Simulation summary

LDA (VWN) run on HfPtS₄ in P2/m finished: effective mass of electrons = 0.43 m₀
r²SCAN run on MgCd₄ZnS₆ in P3m1 finished: V/N = 24.0 A^3/atom
GGA-PBEsol run on TiGe in I4̄m2 finished: formation energy per atom = -0.36 eV per atom
SevenNet-l3i5 (machine-learned potential) run on SnWO₅ in Pmn2₁, at 6 GPa finished: V/N = 14.1 A^3/atom
EAM (force field) run on WMo in Cmmm, -2.4% biaxial strain in the (001) plane finished: V/N = 15.4 A^3/atom
GGA-PBE run on LuBiAl₂O₆ in R3 finished: effective mass of electrons = 0.46 m₀
r2SCAN+rVV10 run on ZrSe₂ in Fm3̄m (remark: doubtful) finished: mean density of states in a window of roughly ±0.2 eV centred on EF = 0.290 states/eV per atom
GGA-PBEsol run on TiZr₂NbSi₄ in Pmmm, ε_biax = -2.4% in the (001) plane finished: longest center-to-vertex distance in the Si coordination polyhedron = 3.037 Å, perpendicular strain ε⊥ along the (001) normal = 2.520 %
GGA-PBE run on CsCl-type SiCo in Pm3̄m (remark: doubtful: the cell is unstable against strain in DFT) finished: elastic tensor component C11 = 193.3 GPa, elastic tensor component C12 = 212.1 GPa, elastic tensor component C44 = 69.69 GPa
DFT-LDA run on AlGaO₃ in R3̄ finished: effective mass of electrons = 0.31 m₀
SevenNet-0 (machine-learned potential) run on Mg4Se3Te in P3m1 (remark: without LO-TO splitting) finished: top zone-centre optical mode = 288 cm^-1
PET-MAD-S 1.6 (machine-learned potential) run on TiTa₂Nb₃N₆ in P3m1, ε_biax = +0.8% in the (0001) plane finished: E_strained − E_unstrained = 2.597 meV/atom, average in-plane normal stress (+ tensile, − compressive) = 4.776 GPa
HSE06@PBE run on SbBr3 in C2/m, -2.4% uniaxial strain along [100], other dimensions held finished: computed electronic band gap = 2.83 eV
MACE-MPA-0 (machine-learned potential) run on LaRh₃Ga₂ in P6/mmm, ε_biax = +2% in the (0001) plane finished: E_strained − E_unstrained = 9.262 meV/atom, average in-plane normal stress (+ tensile, − compressive) = 3.983 GPa
r²SCAN run on LaAlO₃ in I4/mcm (remark: doubtful: it includes the strain energy of another functional's geometry) finished: total-energy difference E − E_Imma = -0.02 meV/atom
GGA-PBE run on NaO in Immm, -1.2% biaxial strain in the (010) plane finished: static εr = 5.1